amorphous indium zinc oxide (In0.63Zn0.37O1.315); r²SCAN with HSE06's shift (remark: a learned potential made the glass); n at 633 nm 2.157
amorphous Zn54Al31Ga15 oxide; r²SCAN with HSE06's shift (remark: a learned potential made the glass); n at 633 nm 1.834